DFT results

crystal	space group	theory	remark	formation energy referenced to the I4/mmm phases of Ba4SbTe2Cl and Ca4SbTe2Cl [meV atom⁻¹]
Ba3CaSbTe2Cl	Immm, #71	PET-MAD-S 1.6 (machine-learned potential)	doubtful: the cell and its end members may not have kept one structure	43.67
BaCa3SbTe2Cl	Immm, #71	HISS+SOC	doubtful: it includes the strain energy of another functional's geometry	30.36